First-principles data

Task: estimate the r2SCAN meta-GGA result for Ti3In5 (Pmmm) (remark: doubtful: it includes the strain energy of another functional's geometry).
Answer: enthalpy of formation -0.18 eV per atom

Task: estimate the SCAN+rVV10 result for AgCu (#166).
Answer: enthalpy of formation 0.13 eV per atom

Q: What does GGA-PBEsol give for Pb2ScBiSn2O9 (#65)?
A: The enthalpy of formation is -1.73 eV per atom.

Task: estimate the PET-OMat-S (machine-learned potential) result for LiAgBi2Se4 (#10).
Answer: enthalpy of formation -0.48 eV per atom

Task: estimate the r2SCAN meta-GGA result for CrGa2Sb2 (#72) (remark: doubtful: it includes the strain energy of another functional's geometry).
Answer: enthalpy of formation -0.07 eV per atom

Q: What does SCAN give for GaAl3AsSb3 (#156)?
A: The enthalpy of formation is -0.22 eV per atom.

Task: estimate the DFT-LDA result for Ga2Al2AsSb3 (#42) (Aem2-ordered) (remark: doubtful: it includes the strain energy of another functional's geometry).
Answer: enthalpy of formation -0.19 eV per atom

Task: estimate the SevenNet-l3i5 (machine-learned potential) result for Mo2TiCrN4 (#74).
Answer: enthalpy of formation -0.60 eV per atom

Task: estimate the GGA-PBEsol result for Cu2NiAl3 (#123).
Answer: enthalpy of formation -0.37 eV per atom

Q: What does rMS-RPBEl give for Co3Ni (#123) (remark: doubtful: it includes the strain energy of another functional's geometry)?
A: The enthalpy of formation is -0.01 eV per atom.

Task: estimate the optB88-vdW result for Ca3La6BC2Ga3 (#12) (remark: doubtful: it includes the strain energy of another functional's geometry).
Answer: enthalpy of formation -0.21 eV per atom

Task: estimate the r2SCAN meta-GGA result for InMoIr2 (#123).
Answer: enthalpy of formation -0.25 eV per atom

Q: What does PET-OMat-S (machine-learned potential) give for BaNiPb3 (#107)?
A: The enthalpy of formation is -0.28 eV per atom.

Q: What does SevenNet-0 (machine-learned potential) give for CeIrGa3 (I4mm) (remark: doubtful: it relaxed to a cell whose proportions differ from the given one's by over 8%)?
A: The enthalpy of formation is -0.66 eV per atom.

Task: estimate the HSE06 hybrid DFT result for CsSbF4 (C2).
Answer: enthalpy of formation -2.62 eV per atom

Task: estimate the MS-PBEl result for Pd4Au5 (C2/m).
Answer: enthalpy of formation -0.09 eV per atom

Q: What does GGA-PBEsol give for NiGeF4 (#31)?
A: The enthalpy of formation is -1.72 eV per atom.

Q: What does r2SCAN meta-GGA give for CuGaSnSe4 (I-4)?
A: The enthalpy of formation is -0.51 eV per atom.

Q: What does PET-OMAD-S (machine-learned potential) give for Be2Sn2P3Bi (#5)?
A: The enthalpy of formation is -0.09 eV per atom.

Q: What does r2SCAN meta-GGA give for Sc2CrAu9 (#123)?
A: The enthalpy of formation is -0.37 eV per atom.

Q: What does vdW-DF2 give for Sn7SSe5Te (#160) (remark: doubtful: it includes the strain energy of another functional's geometry)?
A: The enthalpy of formation is -0.43 eV per atom.

Task: estimate the SOGGA result for Nb2PdTe4 (#12).
Answer: enthalpy of formation -0.47 eV per atom

Q: What does GAM give for Cs2RbMg12As9 (#65) (remark: doubtful: it includes the strain energy of another functional's geometry)?
A: The enthalpy of formation is -0.14 eV per atom.

Q: What does DFT-LDA give for NbAuGa (P-6m2)?
A: The enthalpy of formation is -0.25 eV per atom.

Task: estimate the GGA-PBEsol result for Bi2MoO6 (#41).
Answer: enthalpy of formation -1.72 eV per atom

Q: What does rVV10 give for C18H19F2FeN6O3S2 (Cc) (remark: doubtful: the run may have ended in a false, metastable or unconverged electronic or spin state)?
A: The enthalpy of formation is -0.27 eV per atom.

Task: estimate the SevenNet-0 (machine-learned potential) result for Y3IrO (#167).
Answer: enthalpy of formation -1.47 eV per atom

Task: estimate the r2SCAN meta-GGA result for W5V3 (#65).
Answer: enthalpy of formation -0.09 eV per atom

Task: estimate the MACE-MPA-0 (machine-learned potential) result for AgCu2PSe4 (#111).
Answer: enthalpy of formation -0.04 eV per atom

Q: What does PET-OMAD-S (machine-learned potential) give for LaAu3As2 (#12)?
A: The enthalpy of formation is -0.49 eV per atom.

Task: estimate the HSE06 hybrid DFT result for Ag2LiSbTe4 (#121) (remark: doubtful: it includes the strain energy of another functional's geometry).
Answer: enthalpy of formation -0.29 eV per atom

Task: estimate the MACE-MPA-0 (machine-learned potential) result for Rh3Ni7 (#12).
Answer: enthalpy of formation 0.03 eV per atom